Calculations on the reaction Al(hfac)* → Al* + hfac* on Al/Cu-terminated θ-CuAl2(101) (hfac: hexafluoroacetylacetonate) with RPBE//rev-vdW-DF2 (remark: a much lower path may exist) yield an activation barrier relative to the adsorbed reactant of 1.00 eV.
With DFT-r2SCAN, we obtain for an O atom (bonded to 2 Ga and 1 Zn; 2.88 Å from the defect) at an O vacancy holding one H (charge -1; as H on metal; the missing O was bonded to 1 Ga and 3 Zn; nearest metals Ga at 1.6 Å, Zn at 1.8 Å, Zn at 2.1 Å, Zn at 2.7 Å and Ga at 3.2 Å) in amorphous Ga-Zn oxide (Ga:Zn = 1:5) (remark: such values missed their lab check; a learned potential made the glass; metals trap two of the electrons, and in HSE06 such forms are almost never as stable as charge +1) a ¹⁷O quadrupole coupling C_Q (eQV_zz/h) of 5.93 MHz and an EFG asymmetry parameter η of 0.52.
Calculations on the band of the Ir-F stretch of F bonded to Ir (one mode per cell) at the reacting site before the step F* + H* → HF (earlier: HF dissociates at a bond to H) on Ir(111) (clean) (supercell cross-section 1.0 nm²) with rev-vdW-DF2 yield a mean internuclear distance r of the bonds taking part in the stretch of 1.968 angstrom.
With r2SCAN+rVV10//rev-vdW-DF2, we obtain for TiCl4_ads + H_ads → TiCl3_ads + HCl_ads on the Si-terminated C54-TiSi2(111) surface pre-covered by 17.6 hydrogen atoms per square nanometre (cell cross-section 1.36 nm^2) (remark: the same calculation in rev-vdW-DF2 missed its lab check on clean surfaces' barriers; the surface itself rearranges; the layer has a lower arrangement that the search missed; the barrier may be too high, as the path starts above the reactants' lowest state; the layer rearranges into a higher form than its reference, and a lower one may exist; the search may have missed a lower arrangement of the layer; may include a further rebuilding of the surface) an energy barrier measured from the isolated adsorbed reactants of 2.09 eV.
With DFT-HSE06, we obtain for a Be-for-Ga substitution complexed with a F-for-O substitution (Be_Ga–F_O) in monoclinic Ga2O3 (charge +1, spin 1/2, on the Ga site with 4 O at a mean 1.84 Å and the O site with 3 Ga at a mean 1.91 Å, about C1 symmetry, nucleus: Ga with 6 O at 1.91 to 2.13 Å, 2.13 Å from the atom with the most spin) a ⁶⁹Ga nuclear quadrupole coupling eQV_zz/h of 17.2 MHz, an EFG asymmetry parameter η of 0.80, a spin-up minus spin-down electron count in the atom's Voronoi cell of -0.006 electrons, a net s-electron spin within the atom's projector augmented-wave sphere of -0.002 electrons, a local p-channel spin population (PAW-sphere projection) of -0.004 electrons and an atomic d spin population ρd (PAW sphere) of -0.001 electrons.
With DFT-PBEsol, we obtain for vacancy-mediated Sc diffusion on the In sublattice in zinc-blende InP (path: the lowest for long-range travel, charge -3) (remark: a rival form or path lies close; the same calculation in r2SCAN missed its lab check) a pressure derivative of the migration barrier, dE_m/dP of 1.9 Å3, a dE_m/dε for in-plane biaxial strain, (001) plane (ε > 0 in tension, min. over orientations) of -45 meV/%, a highest slope of migration energy vs. tensile biaxial strain in the (001) plane among hop orientations of 57 meV/%, a (∂Em/∂ε)_min over orientations, uniaxial stress along [110], tension positive of -27 meV/% and a maximum strain derivative of the migration barrier over orientations, uniaxial stress along [110] (tensile strain positive) of 54 meV/%.
With r2SCAN+rVV10//rev-vdW-DF2, we obtain for the reaction Al(CH3)2Cl* → Al(CH3)Cl* + CH3* on Al-terminated γ-TiAl(110) precovered with 4.4 N(CH3)2 per nm² (cell cross-section 1.37 nm^2) (remark: the same calculation in rev-vdW-DF2 missed its lab check on clean surfaces' barriers; the slab's lower magnetic state isn't used; it binds differently on the clean surface) a change in transition-state energy from the clean surface, with both energies relative to the gas of 1.62 eV.
With r2SCAN + T-matrix and Boltzmann transport, we obtain for Cr on In's site in ZnInGaO4 (R3m) (ordered model, neutral, 3 unpaired electrons, 1e20 defects/cm³, 300 K, relaxation-time approximation) (remark: this method missed its lab check; leaves out scattering by the defect's spin or reorientation; the real, disordered material conducts heat much less well) a MFP at the 50% point of the phonon thermal conductivity accumulation function of 170 nm.
Calculations on an ordered substitutional alloy with B occupying 1/8 of the Al sites in AlN (P63mc) (wurtzite-type, uncharged Al7BN8 cell in space group P3m1, [0001] tensile loading with all other stresses relaxed to zero) with RPBE (remark: the structure may change to another form before the highest stress) yield a σ_true (tension, ε = 21.6%) of 27.9 GPa.
With DD-PBE0 on HSE06 geometries, we obtain for a F-for-O substitution complexed with a N-for-O substitution (F_O–N_O) in HfZrO4 (Pc) (polar orthorhombic phase, Hf and Zr in alternate (001) planes, charge -1, spin 1/2, on the O site with 1 Hf and 2 Zr at a mean 2.11 Å and the O site with 2 Hf and 2 Zr at a mean 2.19 Å, about C1 symmetry, nucleus: Zr with 6 O at 2.11 to 2.41 Å and 1 F at 2.17 Å, with the most spin) (remark: not checked against measurements) a ⁹¹Zr nuclear quadrupole coupling constant (NQCC) of 22.6 MHz.
With LC-ωPBE-D3(BJ)/SMD//B3LYP-D4, we obtain for OH⁻-driven scission of the Hf–O bond of Hf(OH)3–OZr(OH)3, a cluster model of doped or mixed HfO2, in aqueous solution (explicit solvation by 3 extra waters, 1 molar etchant, hydrolytic mechanism) (remark: this method missed its lab check; the metal has fewer neighbors than in many solids, so may react far more easily than its film; the metal may hold too few waters; ωB97M-V's barriers on metals are below measured ones; forms with a further bridge, which can be much lower, were left out) a Gibbs energy of activation at 25 °C taken as the largest increase from the reactants or any preceding minimum of 62.4 kJ/mol and a log10 of the pseudo-first-order Eyring rate constant per bond in s⁻¹ at 25 °C and 1 mol/L etchant of 1.9.
With r2SCAN-D4//ωB97X-D3(BJ), we obtain for the gas-phase dissociative ionization e⁻ + Cu(hfac)2 → Cu(hfac)⁺ + hfac + 2 e⁻ (hfac: hexafluoroacetylacetonato) (remark: not checked against measurements) a 0 K thermochemical threshold energy of 12.02 eV.